Calculated properties

Calculations on MgS3Zn2(100) in Cmc21 with band alignment (HSE06, as a correction to r²SCAN+rVV10) yield a limiting carrier injection barrier from rutile TiO2 (HSE06) of -1.24 eV, an energy barrier for hole transfer from rutile-phase TiO2 calculated with HSE06 of -1.24 eV and a HSE06 conduction band offset at the most stable surface relative to rutile TiO2 of 1.82 eV.

With r2SCAN meta-GGA, we obtain for AuGe2LaLi in I-4m2 a magnetization M of 0.00 μB per atom.

Calculations on AgInMg2Te4 in I-42m with DFT (PBEsol) yield a volume of 33.2 Å³/atom.

Calculations on InSc2 in P63/mmc with r2SCAN meta-GGA yield a shear elastic modulus of 43 GPa and a modulus of elasticity in tension of 107 GPa.

Calculations on ScSiW in Pnma with r2SCAN meta-GGA yield a heat of formation of -0.57 eV atom⁻¹.

Calculations on Co3Ti5 in P4/mmm with r2SCAN meta-GGA yield a shear elastic modulus of 80 GPa and a modulus of elasticity in tension of 202 GPa.

Calculations on β-CNb2(10-11) in P-31m with the study of adsorption in HSE06 (starting from r²SCAN's structures) yield a H adsorption energy (HSE06) of -0.959 eV.

With r²SCANh, we obtain for Sc2(CN2)3 in R-3c a heat of formation of -0.87 eV atom⁻¹.

Calculations on Ag3InF7 in Cm with r²SCAN+rVV10 yield a shear elastic modulus of 14 GPa and a modulus of elasticity in tension of 39 GPa.

With r²SCAN+rVV10, we obtain for GePb2Se2Te2(10-1) in P21/m a surface formation energy of 0.24 J/m2.

Calculations on BiIn7Se20(100) in Cm with r²SCAN+rVV10 (remark: perhaps lowered by a distortion) yield a surface formation energy of 0.18 J/m2.

Calculations on alpha-Al2O4Sr with G0W0 from r²SCAN, before the exciton yield a computed E_g (G0W0, no excitonic correction) of 7.29 eV.

Calculations on Nb5Ta4Ti2(010) in P-1 with r2SCAN meta-GGA yield a surface formation energy of 2.47 J/m2.

Calculations on MnNi4(121) in I4/m with r2SCAN meta-GGA yield a work function of 4.75 eV.

In the lab, Pd2Si (P-62m) shows a work function of 5.1 eV. With r2SCAN meta-GGA, we obtain for Pd2Si(20-21) in P-62m a work function of 4.76 eV.

With r2SCAN meta-GGA, we obtain for Nb3Ta(331) in Fm-3m a work function of 4.21 eV.